Computed values

Formula	Space group	Case	Theory	Remark	Result
ScAu₄	C2/m, No. 12	-	DFT-PBEsol	-	electronic DOS in a window of about ±0.4 eV centered on the Fermi energy 0.261 states/eV per atom; highest phonon frequency at q = 0 for the cell used in the calculation 233.6 cm⁻¹
Ba₂CaSi₆	R3̄, No. 148	-	DFT-PBEsol	-	electronic DOS in a window of about ±0.4 eV centered on the Fermi energy 0.278 states/eV per atom; Hill shear modulus 37.74 GPa; modulus of elasticity (Hill average) 93.42 GPa; highest phonon frequency at q = 0 for the cell used in the calculation 418.4 cm⁻¹; energy of mixing ΔE_mix (reference states: BaSi₂ and CaSi₂, both in space group P3̄m1) 14.14 meV per atom; isotropic Poisson ratio (VRH) 0.238
Cd₂SnGeAs₄	I4̄2m, No. 121	-	DFT (r2SCAN)	-	electronic DOS in a window of about ±0.4 eV centered on the Fermi energy 0.121 states/eV per atom
Ni₂PdPt₃Sb₆	R3̄, No. 148	-	OFR2	-	electronic DOS in a window of about ±0.4 eV centered on the Fermi energy 0.518 states/eV per atom; energy of mixing ΔE_mix (reference states: NiPtSb₂ and PdPtSb₂, both in space group P3̄m1) 10.04 meV per atom
SiS₂F₅	C2/m, No. 12	-	rVV10	-	electronic DOS in a window of about ±0.4 eV centered on the Fermi energy 0.157 states/eV per atom; highest phonon frequency at q = 0 for the cell used in the calculation 724.7 cm⁻¹
HgSe	C2/m, No. 12	-	optB88-vdW	-	electronic DOS in a window of about ±0.4 eV centered on the Fermi energy 0.286 states/eV per atom; highest phonon frequency at q = 0 for the cell used in the calculation 172.2 cm⁻¹
Mg₂Rh₂Ge	C2/m, No. 12	-	WC	-	electronic DOS in a window of about ±0.4 eV centered on the Fermi energy 0.422 states/eV per atom
ordered Ba₂Sb₀.₇₅P₀.₂₅	Amm2, No. 38	-	r2SCAN+SOC	doubtful	electronic DOS in a window of about ±0.4 eV centered on the Fermi energy 0.497 states/eV per atom
ordered TaSe₀.₇₅S₁.₂₅	Cm, No. 8	-	TASK	-	electronic DOS in a window of about ±0.4 eV centered on the Fermi energy 0.443 states/eV per atom
Ta₃WNi₂	Fmm2, No. 42	-	DFT-PBEsol	-	electronic DOS in a window of about ±0.4 eV centered on the Fermi energy 0.878 states/eV per atom; Hill shear modulus 117.4 GPa; modulus of elasticity (Hill average) 304.9 GPa; highest phonon frequency at q = 0 for the cell used in the calculation 352.8 cm⁻¹; energy of mixing ΔE_mix (reference states: W₂Ni and Ta₂Ni, both in space group I4/mcm) -10.67 meV per atom; isotropic Poisson ratio (VRH) 0.298
Mn₂CoPt	P4/mmm, No. 123	-	optB86b-vdW	-	electronic DOS in a window of about ±0.4 eV centered on the Fermi energy 1.381 states/eV per atom; degree of spin polarisation around E_F 33.86 %; largest atomic spin magnetic moment 1.555 μ_B; energy of mixing ΔE_mix (reference states: Co₃Pt and Mn₃Pt, both in space group Pm3̄m) -6.579 meV per atom
TiMoSi	Ima2, No. 46	-	DFT (LDA)	-	electronic DOS in a window of about ±0.4 eV centered on the Fermi energy 0.773 states/eV per atom; energy of mixing ΔE_mix (reference states: Ti₂Si and Mo₂Si, both in space group I4/mcm) -60.19 meV per atom; highest phonon frequency at q = 0 for the cell used in the calculation 475.9 cm⁻¹
NbS2	C2/m	-	HSE06+D3(BJ)	-	electronic DOS in a window of about ±0.4 eV centered on the Fermi energy 0.403 states/eV per atom
Co₃NiCu₈	P3̄m1, No. 164	-	PBEsol+SOC	-	electronic DOS in a window of about ±0.4 eV centered on the Fermi energy 0.802 states/eV per atom; largest atomic spin magnetic moment 1.507 μ_B; largest absolute orbital contribution to an atom's magnetic moment 0.075 μ_B
IrPt₄	I4/m, No. 87	-	WC	-	electronic DOS in a window of about ±0.4 eV centered on the Fermi energy 1.413 states/eV per atom
Ni2PtB3	C2/m	-	r2SCAN+rVV10	-	electronic DOS in a window of about ±0.4 eV centered on the Fermi energy 0.231 states/eV per atom; energy of mixing ΔE_mix (reference states: PtB and NiB, both in space group R3̄m) -13.93 meV per atom
fcc Pd	-	-	HSE12s	-	electronic DOS in a window of about ±0.4 eV centered on the Fermi energy 1.405 states/eV per atom
ZnBeAsH	P3m1, No. 156	-	DFT (LDA)	-	electronic DOS in a window of about ±0.4 eV centered on the Fermi energy 0.187 states/eV per atom
Ca2N2S	C2/c	-	DFT (r2SCAN)	-	electronic DOS in a window of about ±0.4 eV centered on the Fermi energy 0.504 states/eV per atom
Nb6C2N	P312	-	optB88-vdW	-	electronic DOS in a window of about ±0.4 eV centered on the Fermi energy 0.433 states/eV per atom; energy of mixing ΔE_mix (reference states: Nb₂N and Nb₂C, both in space group P3̄1m) -11.03 meV per atom
Pd₂Co₃	I4/mmm, No. 139	-	BEEF-vdW	-	electronic DOS in a window of about ±0.4 eV centered on the Fermi energy 1.093 states/eV per atom; degree of spin polarisation around E_F -67.50 %; largest atomic spin magnetic moment 1.833 μ_B
VW₃	I4/mmm, No. 139	-	BEEF-vdW	-	electronic DOS in a window of about ±0.4 eV centered on the Fermi energy 0.475 states/eV per atom
La₂NiZnB	P4/mmm, No. 123	-	optB86b-vdW	-	electronic DOS in a window of about ±0.4 eV centered on the Fermi energy 0.863 states/eV per atom
Ga₄Al₂N₄SbP	Cm, No. 8	(100) plane strained biaxially by +3%	DFT-PBEsol	-	electronic DOS in a window of about ±0.4 eV centered on the Fermi energy 0.178 states/eV per atom; ΔE vs. the undeformed cell 21.15 meV per atom; average in-plane normal stress (+ tensile, − compressive) 7.591 GPa
BaAu₂GaIn	F222, No. 22	-	vdW-DF3-opt1	-	electronic DOS in a window of about ±0.4 eV centered on the Fermi energy 0.554 states/eV per atom
ordered Ba₀.₅Sr₀.₅Au₂	C2/m, No. 12	-	r2SCAN+D3(BJ)-ATM	-	electronic DOS in a window of about ±0.4 eV centered on the Fermi energy 0.337 states/eV per atom
Zr₂STe₂Se	Cm, No. 8	-	LAK	-	electronic DOS in a window of about ±0.4 eV centered on the Fermi energy 0.117 states/eV per atom
GaSnSe	C2/m, No. 12	-	optB86b-vdW	-	electronic DOS in a window of about ±0.4 eV centered on the Fermi energy 0.283 states/eV per atom
HfZnAl₂	Cmmm, No. 65	-	DFT-PBEsol	-	electronic DOS in a window of about ±0.4 eV centered on the Fermi energy 0.270 states/eV per atom
Ga₅B₃Sb₈	R3m, No. 160	-	DFT (r2SCAN)	-	electronic DOS in a window of about ±0.4 eV centered on the Fermi energy 0.047 states/eV per atom
Hf₃InN₄	Pm3̄m, No. 221	-	DFT (LDA)	-	electronic DOS in a window of about ±0.4 eV centered on the Fermi energy 0.261 states/eV per atom; highest phonon frequency at q = 0 for the cell used in the calculation 488.3 cm⁻¹; energy of mixing ΔE_mix (reference states: HfN and InN, both in space group Fm3̄m) 152.2 meV per atom
Sc4Au4Cu3Ag	I4mm	-	DFT (r2SCAN)	-	electronic DOS in a window of about ±0.4 eV centered on the Fermi energy 0.339 states/eV per atom; highest phonon frequency at q = 0 for the cell used in the calculation 255.0 cm⁻¹; energy of mixing ΔE_mix (reference states: ScAuAg and ScAuCu, both in space group P4/mmm) 9.222 meV per atom